| crystal | symmetry | system | method | remark | result |
|---|---|---|---|---|---|
| α-cristobalite SiO2(101) with 4.9 single silanols per nm² | - | reaction O-Hf(NEtMe)3* + glycol → O-Hf(NEtMe)2(OCH2CH2OH)* + HNEtMe (co-reactant's ligand exchange; following O-H* + Hf(NEtMe)4 → O-Hf(NEtMe)3* + HNEtMe; the grafted Hf is bonded to one O and one OH of the surface), 1.63 nm² cell | ωB97M-V//r2SCAN+rVV10 | not checked against measurements | E_ads before reaction (negative = bound) -1.03 eV; energy change on going from the separated reactants to the separated products -0.92 eV; reaction energy at the most stable site found, from separated reactants to separated products -1.26 eV; energy of the adsorbed products relative to the separated reactants, before desorption -1.81 eV; desorption energy of the gaseous product 0.89 eV |
| tantalum | Im3̄m, #229 | substrate-free layer, 3.04 nm thick, parallel to the (110) plane, 13 monolayers | RPBE on rescaled r2SCAN geometries | this method missed its lab check on elements' work functions | work function 4.61 eV |
| cobalt monosilicide | P2₁3, #198 | F_Si center | PBEsol + defect scattering theory | not checked against measurements; only the initial slope, as a whole at.% may add far less; may not be converged with the cell's size; it's magnetic in only some functionals | dilute-limit defect resistivity per at.% 486 μΩ cm per at.% |
| freestanding (100)-oriented tetragonal ZrO₂ (P42/nmc) thin film with a thickness of 8 cation layers | - | indexed using lattice constants 3.6 × 3.6 × 5.2 Å, double-sided O adsorption as peroxo species, +1 O per face per lateral cell of 37 Å² | r2SCAN+rVV10 | not checked against measurements; it may have no barrier to the lower form; only metastable | mean bond distance from surface O to its 2 nearest-neighbor cations 2.00 Å; ⟨q_Bader⟩ of surface O_2c -1.25 e; mean bond distance from surface O to its 3 nearest-neighbor cations 2.12 Å; ⟨q_Bader⟩ of surface O_3c -1.31 e; mean bond length of peroxide O bound to 2 cations (at the surface) 2.22 Å; mean Bader charge of peroxide O bound to 2 cations (at the surface) -0.68 e |
| aqueous conversion of [MoOCl2(H2O)3] (distorted octahedral, singlet) to [MoCl2(OH)2(H2O)2] (octahedral, triplet) | - | balanced with H2O(l) | LC-ωPBE-D3(BJ)/SMD//B3LYP-D4 with no outer waters | not checked against measurements | ΔG⦵ at 25 °C -14.1 kJ mol⁻¹ |
| bare Cu(111) | - | Cl atom (in Cl3Si; bonded to Si, and to Cu of the surface) of reacted SiCl4 (split into Cl3Si (on Cu) and Cl (on Cu)), coverage 1.14 per nm² | RPBE ΔSCF on r2SCAN+rVV10 geometries | its lab check passed, but had no case like this; other products may be lower | Cl 2p3/2 binding energy (referenced to the Fermi level, calibrated to one measured line) 198.96 eV |
| elementary step SiHN(C(CH₃)(NCH₃))(CH₃)* → SiH* + Me-amd* on the (111) surface of rhodium | - | Me-amd: N,N'-dimethylacetamidinate | harmonic transition-state theory on optB88-vdW//rev-vdW-DF2 | the same calculation in rev-vdW-DF2 missed its lab check on barriers | lg(k_fwd/s⁻¹) at 200 °C 10.8; lg(k_fwd/s⁻¹) at 300 °C 11.2; lg(k_fwd/s⁻¹) at 400 °C 11.5; base-10 logarithm of the per-site reverse rate constant in s⁻¹ at 300 °C and unit coverages 9.3 |
| model native oxide of W: a-WO₃, 4.1 OH nm⁻² | - | bis(ethylcyclopentadienyl)ruthenium adsorbed on a full inhibitor layer of acetic acid (bound by AcOH + OH* → C2H3O2* + H2O; 3.4 per nm²), 1.46 nm² surface unit cell, gas-phase pressure of 10 Pa | transition-state theory on r2SCAN+rVV10 | not checked against measurements; may be too low, as electrons probably enter the slab's coarsely sampled conduction band; one patch of a glass that a learned potential made; with estimated vibrations | log10(equilibrium coverage) of the molecularly adsorbed species at 250 °C, as a fraction of sites and with reactions neglected -6.6 |
| reaction Al(Me-amd)* → Al* + Me-amd* on Ru(10-15) | - | Me-amd: N,N'-dimethylacetamidinate | harmonic transition-state theory on optB88-vdW//rev-vdW-DF2 | the same calculation in rev-vdW-DF2 missed its lab check on barriers | lg(k_fwd/s⁻¹) at 200 °C 10.1; lg(k_fwd/s⁻¹) at 300 °C 10.7; lg(k_fwd/s⁻¹) at 400 °C 11.1; base-10 logarithm of the per-site reverse rate constant in s⁻¹ at 300 °C and unit coverages 7.6 |
| bare TiN(100) | - | reaction Ru(tmm)(CO)3 → Ru(tmm)(CO)2* + CO* (Ru(tmm)(CO)3 = tricarbonyl(trimethylenemethane)ruthenium) at a full inhibitor layer of trimethoxy(propyl)silane (bound by Si(nPr)(OMe)3 → SiC5H13O2* + CH3O*; 1.7 per nm²), less one molecule per cell,, 1.78 nm² cell, gas at 10 Pa | transition-state theory on r2SCAN+rVV10 | not checked against measurements; the product can fall back, so it assumes a further step that takes 1 s; with estimated vibrations | log₁₀ of the net reaction rate per surface site (s⁻¹) at 150 °C, side reactions ignored -6.9; log₁₀ of the net reaction rate per surface site (s⁻¹) at 250 °C, side reactions ignored -5.2; log₁₀ of the net reaction rate per surface site (s⁻¹) at 350 °C, side reactions ignored -5.5 |
| NH₂/NH-terminated amorphous Si₃N₄ (4.3 NH₂/nm², 4.3 NH/nm²) | - | reaction N-H* + Hf(MeCp)2Me2 → N-Hf(MeCp)2Me* + CH4 (Hf(MeCp)2Me2 = dimethylbis(methylcyclopentadienyl)hafnium) at a full inhibitor layer of acetylacetone (enol) (bound by Hacac + NH2* → C5H7O2* + NH3; 3.4 per nm²), less one molecule per cell,, 1.16 nm² surface unit cell, gas-phase pressure of 10 Pa | transition-state theory on HSE06-D3(BJ)//r2SCAN+rVV10 | not checked against measurements; its edge-sharing tetrahedra may be unusually reactive; one patch of a glass that a learned potential made; the slab has a lower form; with estimated vibrations | Arrhenius activation energy of the surface reaction starting from the adsorbed state at 250 °C 2.65 eV; common logarithm of the forward reaction rate coefficient (per second, from the adsorbed state) at 250 °C -14.2; log10 of the reaction probability per surface collision at 250 °C -24.7 |
| a shorted capacitor of tetragonal (P4mm) PbTiO3 (001) between Rh-ended RhAl(001) electrodes | - | 17 cation planes thick, ending in PbO, CsCl-type RhAl strained to fit the film, abrupt single-domain model | r2SCAN+rVV10 | the same calculation in HSE06 missed its lab check; the electrode is strained by up to 7.8% | n-type SBH (polarization away from the interface) 0.88 eV; electron barrier height for polarization directed toward the interface 0.63 eV; Φ_p (P pointing away from the interface) 1.16 eV; hole injection barrier at the electrode to which the polarization points 1.41 eV |